Computed values

With PBEsol, we obtain for the (1 3 1) facet of Ba3Zn2Ga (C2/c, No. 15) a surface energy γ of 0.53 J m⁻².
Calculations on the (1 0 0) facet of FeCo4Ni7 (P-1, No. 2) with r2SCAN yield a surface energy γ of 2.23 J m⁻².
With PBEsol, we obtain for the (11-20) surface of Ti3N2 (R-3c) an E_vac − E_F of 3.26 eV.
With r2SCAN, we obtain for the (0 0 1) facet of KCaP (P4/nmm, No. 129) a surface energy γ of 0.27 J m⁻².
With r2SCAN, we obtain for Ta2NbN (P4/nmm) a modulus of rigidity of 95 GPa and a Young's modulus of 253 GPa.
Calculations on the (0 1 0) facet of monoclinic As2Se3 with r2SCAN+rVV10 yield a surface energy γ of 0.18 J m⁻².
With r2SCAN, we obtain for the (2 1 1) facet of V3Zn3N (Fd-3m, No. 227) a surface energy γ of 2.03 J m⁻².
With r2SCAN, we obtain for Ta2Ga (I4/mcm, No. 140) a net magnetic moment μ of 0.00 Bohr magnetons per atom.
With r2SCAN, we obtain for NiPdAs (P-62m, No. 189) a modulus of rigidity of 27 GPa and a Young's modulus of 78 GPa.
Calculations on Zn2InPN4 (Pc) with r2SCAN+rVV10 yield a density ρ of 6.01 g cm⁻³, an energy relative to competing phases of 12 meV/atom and a cohesive energy per atom of 4.08 eV atom⁻¹.
Calculations on urusovite CuAlO(AsO4) with r2SCAN yield a density ρ of 3.92 g cm⁻³, an energy relative to competing phases of 0 meV/atom and a cohesive energy per atom of 4.89 eV atom⁻¹. In the lab, CuAlO(AsO4) (P21/c) shows a density of 3.93 g/cm³ (urusovite, calculated from X-ray cell).
With r2SCAN, we obtain for Sr24CoIr7O48 (P-1) a K_0 of 105 GPa.